Calculated properties

Calculations on ScZr6Sn2N6(0001) surface (R-3m) with DFT (r2SCAN) yield a surface energy of 0.58 J/m2.